Calculated properties

According to HSE06 (partly with r2SCAN force constants) + T-matrix and Boltzmann transport, Mn on C's site in 3C-SiC (space group F-43m) (charge +1, 2 unpaired electrons, Mn relaxed off the site, like an interstitial beside a vacancy, no free-carrier scattering, 1e20 defects/cm³) (remark: the same calculation in r2SCAN missed its lab check on dopants that give free carriers; leaves out scattering by the defect's spin or reorientation; from a small supercell, whose images affect the defect strongly) has a mean rate of pure mass-difference scattering of phonons by defects at 2 THz of 0.17 ns⁻¹, a mean rate of pure mass-difference scattering of phonons by defects at 3 THz of 1.0 ns⁻¹, a mean rate of pure mass-difference scattering of phonons by defects at 4 THz of 4.4 ns⁻¹, a mean rate of pure mass-difference scattering of phonons by defects at 6 THz of 56 ns⁻¹, a mean rate of pure mass-difference scattering of phonons by defects at 8 THz of 120 ns⁻¹ and a mean rate of pure mass-difference scattering of phonons by defects at 12 THz of 44 ns⁻¹.
At the ωB97M-V without VV10//ωB97X-D3(BJ) level, gaseous GaMe3 (name: trimethylgallium (TMGa)) shows a dipole moment of 0.01 D.
According to ωB97M-V//r2SCAN+rVV10, AlHMe2 adsorbed on fluorinated monoclinic HfO2(-111), with 18.3 F per nm² (intact molecule, surface coverage 0.76 nm^-2) (remark: not checked against measurements; counts from the monomer, though the vapour can be largely dimers; the surface is metastable, as it has a lower form; at best metastable, as a reacted form is lower in r2SCAN+rVV10; a bond of the surface opens) has an E_ads (negative for stable adsorption) of -1.74 eV.
At the r2SCAN+rVV10 on rev-vdW-DF2 geometries level, an ordered monolayer of the carboxylic acid C7H6O2 (R-COOH → RCOO* + ½ H2, R = phenyl) on bare Co(0001) (3.17 molecules per nm², 1 per cell) (remark: not checked against measurements) shows an energy change per molecule on reaction of the gas with the uncoated surface (negative if energy is released) of -1.32 eV and a work function of the bare surface of 5.10 eV.
At the optB88-vdW//rev-vdW-DF2 level, the reaction Al(CH3CH(CH2)CH3)F2* → AlF2* + CH3CH(CH2)CH3* on Al/Rh-terminated RhAl(110) (remark: the same calculation in rev-vdW-DF2 missed its lab check) shows a transition-state energy relative to the adsorbed reactant of 0.53 eV and an ETS − E(gas-phase reactant) of -1.61 eV.
According to LAK on r2SCAN geometries, an O atom (bonded to 3 In; to 3 In and 1 Zn without the defect; 2.56 Å from the defect) at an O vacancy (charge +2; the missing O was bonded to 3 In and 1 Zn; nearest metals In at 2.3 Å, In at 2.4 Å, In at 2.4 Å, Zn at 2.7 Å and Ga at 3.6 Å) in amorphous In-Ga-Zn oxide (In:Ga:Zn = 4:1:1) (remark: such values missed their lab check; a learned potential made the glass; includes a lasting rearrangement of the glass) has a ¹⁷O quadrupolar coupling constant C_Q of 4.88 MHz.
According to HSE06 ΔSCF on r2SCAN+rVV10 geometries, a C atom (in a molecule with no bond to the surface; bonded to 2 H and 2 C; C-C 1.53 Å) of intact adsorbed BuPO3H2 on α-cristobalite SiO2(101) slab with single (Q3) silanols at a coverage of 4.9 nm⁻² (0.61 nm⁻² coverage) (remark: not checked against measurements) has a core-level C 1s binding-energy shift (relative to C bonded to 2 H and 2 C in gaseous BuPO3H2, 1.52 and 1.53 Å from its heavy neighbours) of -0.10 eV.
At the DFT-HSE06 level, the O_i-Vac_Si complex in Si (silicon) (charge-state-specific ground-state geometry) shows a Fermi level above EV at which the stable charge state changes between 0 and -1, for a hydrostatic volume change of -1.5% of 0.943 eV, a Fermi level above EV at which the stable charge state changes between 0 and -1, for a hydrostatic volume change of +1.5% of 0.871 eV, an ε(0/-1) − E_VBM at +2% (001) biaxial strain, lowest-energy orientation of 0.741 eV, a thermodynamic transition level (0/-1) relative to the valence band maximum, uniaxial stress along [110] giving -1% strain, energetically preferred orientation of 0.844 eV and a thermodynamic transition level (0/-1) relative to the valence band maximum, uniaxial stress along [110] giving +1% strain, energetically preferred orientation of 0.866 eV.
According to r2SCAN on r2SCAN+rVV10 geometries, a Cl atom (bonded to Ta) of intact adsorbed TaCl5 on clean RuAl(110) surface (1.00 nm⁻² coverage) (remark: at best metastable, as a reacted form is lower) has a Cl Bader charge (ground state) of -0.54 e.
At the r2SCAN ΔSCF on r2SCAN+rVV10 geometries level, a C atom (bonded to 3 H and C; one of 2 alike) of intact adsorbed AlMe2(OiPr) on O-covered Ir(111) (0.25 ML, fcc sites, 2×2) (0.98 nm⁻² coverage) (remark: not checked against measurements; at best metastable, as a reacted form is lower) shows a core-level C 1s binding-energy shift (relative to C bonded to 3 H and C in gaseous AlMe2(OiPr), after adding the adsorbate-free surface's work function) of -0.81 eV, an initial-state part of the C 1s shift (relative to C bonded to 3 H and C in gaseous AlMe2(OiPr), after adding the adsorbate-free surface's work function) of 0.80 eV and a final-state (screening) part of the C 1s shift (relative to C bonded to 3 H and C in gaseous AlMe2(OiPr), after adding the adsorbate-free surface's work function) of -1.61 eV.
According to CCSD(T)//PBE0-D3(BJ), the gas-phase reaction ZnMeEt → ZnHMe + C2H4 (remark: not checked against measurements) has a ΔH(298 K) of reaction of 105.7 kJ/mol.
At the ωB97M-V//ωB97X-D3(BJ) level, the gas-phase dissociative electron attachment e⁻ + HfCp(NH2) → Hf(NH2) + Cp⁻ (remark: not checked against measurements; spin-contaminated) shows a thermochemical onset at 0 K of 2.54 eV.
According to LAK on r2SCAN geometries, SnO2 (P42/mnm) with W on 6.25% of the Sn sites (1.7×10²¹ cm⁻³) (periodic array of neutral dopants, at the undoped r2SCAN lattice, no spin-orbit coupling) (remark: not checked against measurements; dopant states pin the Fermi level, so the carrier count is an estimate) has an electron–dopant coupling strength (RMS matrix element × cell volume, Δk = 0.82 Å⁻¹, 1.90 eV from the CB edge) of 62 eV Å³.
According to LAK on r2SCAN geometries, Si3Ge (P-4m2) with a substitutional C concentration of 7.5×10²⁰/cm³ (6.25% of Ge lattice sites) (ordered alloy supercell, periodic charge-neutral doping, pristine r2SCAN lattice constants, SOC not included) (remark: not checked against measurements) has a doping-induced valence band edge shift (aligned at the host cores) of -0.019 eV, a valence-band-edge spectral weight after doping of 95 %, a percentage contribution of carbon to the valence band maximum (VBM) of 1.4 %, a CBM energy of the doped crystal relative to the pristine CBM, after alignment at the host cores of 0.007 eV, a spectral weight retained by the conduction band edge of 94 % and a fraction of the conduction band edge state on carbon of 1.5 %.
At the transition-state theory on rev-vdW-DF2//r2SCAN+rVV10 level, the reaction HfCl4 → HfCl3* + Cl* at a full inhibitor layer of pivalic acid (bound by tBuCOOH → C5H9O2* + ½ H2; 3.8 per nm²), less one molecule per cell, on bare Ru(0001) (1.57 nm² cell, gas at 10 Pa) (remark: not checked against measurements; from a constrained structure, not a true saddle; the inhibitors move aside, over an unknown barrier; the rate leaves out the wait in a deeper state, so may be far too fast; the top may be a constrained point on the way into the layer; with estimated vibrations) shows a base-10 logarithm of the unimolecular rate constant from the adsorbed state in s⁻¹ at 250 °C of 5.6.
According to ωB97M-V//ωB97X-D3(BJ), gaseous Y(SiH3)Cl (name: chloro(silyl)yttrium) (remark: not checked against measurements) has an adiabatic ionisation potential (AIP) of 6.32 eV.
According to DFT-r2SCAN, Tc_Si in beta-silicon nitride (charge-state-specific ground-state geometry) (remark: not checked against measurements) has a relaxation volume in charge state -1 with the Fermi level at the valence band maximum of 8.6 Å³, a trace of the relaxation volume tensor for q = -1, EF at the CBM of 6.2 Å³, a slope of defect formation energy vs. (001) biaxial tensile strain, charge state -1, Fermi level at VBM of -157 meV/%, a strain derivative of the defect formation energy for uniaxial stress along [100] (tensile strain positive), charge state -1, EF at the VBM, minimum over defect orientations of -121 meV/% and a maximum strain derivative of the defect formation energy over orientations, uniaxial tension along [100], charge state -1, Fermi level at the VBM of -5 meV/%.
At the DFT-r2SCAN level, an O atom (bonded to 2 In and 1 Ga; 3.21 Å from the defect) at an O vacancy (charge 0; the missing O was bonded to 1 In and 2 Ga; nearest metals Ga at 1.5 Å, Ga at 1.7 Å, In at 2.4 Å, In at 3.2 Å and Ga at 3.6 Å) in amorphous InGaZnO4 (cooled at 3 K/ps) (remark: such values missed their lab check; a learned potential made the glass) shows a ¹⁷O quadrupolar coupling constant C_Q of 5.75 MHz and a quadrupolar asymmetry parameter ηQ of 0.04.
According to B3LYP-D4/C-PCM, the seventh transition state in the aqueous cleavage of the Si-N bond of Si(NH2)2F-N(SiH3)2 (a cluster model of silicon nitride) by water (helped by H3PO4) (3 further explicit waters, etchant at 1 mol/L, associative path; at this point: Si-N breaks) has an internuclear distance of the scissile Si–N bond to the leaving group of 2.701 Å and a magnitude of the imaginary vibrational frequency of 75 cm⁻¹.
At the LAK on r2SCAN geometries level, an O atom (of a hydroxyl; neighbours Ga at 1.85 Å (which has 4 O), In at 2.16 Å (5 O); H at 0.990 Å; 0.99 Å from the defect) at interstitial H (charge +1; as a hydroxyl; nearest metals Ga at 2.4 Å, Ga at 2.6 Å, In at 2.8 Å, Zn at 3.1 Å and In at 3.3 Å) in a-In–Ga–Zn–O with cation ratio In:Ga:Zn = 1:1:2 (remark: such values missed their lab check; a learned potential made the glass) shows a ¹⁷O quadrupolar coupling constant C_Q of 7.35 MHz and a quadrupolar asymmetry parameter ηQ of 0.63.
According to RPBE//rev-vdW-DF2, CH2CH* dissociation to C2H2* + H* at the (110) surface of tungsten (remark: not checked against measurements) has a reaction energy for separately adsorbed reactants and products of -1.32 eV.
According to r2SCAN+rVV10, antipolar orthorhombic (Pbca) Hf0.5Zr0.5O2 with Ge on 6.25% of the cation sites (clamped to the polar phase's (001) plane at -1% biaxial strain, in its own lowest orientation, one quasi-random Hf15Zr15Ge2O64 cell) (remark: not checked against measurements) has a short lattice constant of the pseudocubic cell of 4.968 Å, a pseudocubic lattice parameter bpc, with apc ≤ bpc ≤ cpc of 5.059 Å and a long-axis lattice parameter of the pseudocubic cell of 5.225 Å.
According to ωB97X-D3(BJ), gaseous Mg(NH2)(NEt2)⁺ (doublet, cation of: amido(diethylamido)magnesium) has a zero-point vibrational energy of 4.390 eV.
At the r2SCAN+rVV10//rev-vdW-DF2 level, the elementary step SiH4* + Cl* → SiH3* + HCl* on Ni/Si-terminated NiSi(111) (remark: not checked against measurements) shows a reaction energy for separately adsorbed reactants and products of 0.73 eV.
At the r2SCAN with spin–orbit coupling level, PSb3Zr5 (space group P63/mcm) (r2SCAN-relaxed structure) shows a product of bulk resistivity and electron mean free path for current along a, with constant mean free path of 25.2 ×10⁻¹⁶ Ω m², a resistivity–mean free path product for transport along c, constant-λ approximation of 15.3 ×10⁻¹⁶ Ω m² and a resistivity × mean free path (constant MFP, based on direction-averaged conductivity) of 20.8 ×10⁻¹⁶ Ω m².
According to DFT-PBEsol, Ruddlesden-Popper Ba2HfO4 ((001) film at +2% biaxial strain, space group P42/ncm) (remark: not checked against measurements; functionals give different space groups) has a deformation energy vs. the unstressed lattice of 67.1 meV per formula unit and a mean in-plane stress σ∥ (tension positive) of 4.4 GPa.
At the RPBE level, Cl at the Σ9 (221)[1-10] symmetric tilt grain boundary in fcc Cu (one solute atom per 0.77 nm²) (remark: the same calculation in r2SCAN missed its lab check) shows a minimum segregation energy over all sites, relative to a substitutional site in bulk Cu (negative if bound) of -0.64 eV.
At the r2SCAN+rVV10 level, the short-circuited Al/BaTiO3/Al heterostructure (tetragonal P4mm film, all layers (001)-oriented) (17 cation planes thick, ending in BaO, fcc Al strained to fit the film, abrupt single-domain model) (remark: not checked against measurements) shows a mean bulk cation–anion polar displacement along the out-of-plane direction of 0.14 Å.
At the PBEsol (partly with r2SCAN force constants) + T-matrix and Boltzmann transport level, Sb_Zn in ZnO (zinc oxide) (charge state +3, free-carrier scattering neglected, defect concentration 1 × 10²⁰ cm⁻³) (remark: the same calculation in r2SCAN missed its lab check on dopants that give free carriers; the change in the bonds probably reaches beyond the atoms calculated; the longest shear waves are probably too slow) shows a mean rate of pure mass-difference scattering of phonons by defects at 0.5 THz of 0.0098 ns⁻¹ and a mean rate of pure mass-difference scattering of phonons by defects at 1 THz of 0.17 ns⁻¹.
According to r2SCAN ΔSCF on HSE06 geometries, a Si atom (bonded to 2 O at 1.64 to 1.67 Å and 2 Si at 2.33 to 2.38 Å; 2.4 Å from the defect's centre; 0.8 Å into the Si from the interface) at a Si vacancy (charge -1; spin moment 1 μB; 1.0 Å into the Si from the interface) in a stack of SiO2/Si(110) (remark: atoms' shifts narrowly missed their lab check; one small model of the interface; the mean of any spin-split line; the frozen core made Si's shifts 12% too large in test molecules) has an EB(Si 2p, with defect) − EB(Si 2p, same atom without defect) of 0.73 eV.
At the r2SCAN on HSE06 geometries level, O_i in α-alumina (space group R-3c) (spin-1/2 center with charge -1 and roughly C2 symmetry) (remark: this charge is never the stable one) shows a sum of Al atomic spin populations of -0.01 electrons and a sum of O atomic spin populations of 1.02 electrons.
According to HSE06-D3//r2SCAN+rVV10, the NH adsorption complex on Si0.5Ge0.5(100)-(2x1) at an hydrogen coverage of one atom per dimer atom (intact molecule, surface coverage 0.82 nm^-2) (remark: not checked against measurements; one random arrangement of the alloy; at best metastable, as a reacted form is lower in r2SCAN+rVV10; a bond of the surface opens) has an E_ads (negative for stable adsorption) of -2.70 eV.